DFT results

## 68GeO$_{2}$·32TiO$_{2}$ glass
r2SCAN+rVV10 results
remark: a learned potential made the glass
density: 3.752 g/cm³
Young's modulus: 59.003 GPa
mean coordination of the cations: 4.365
mean bond length: 1.789 Å
formation energy: -2.197 eV/atom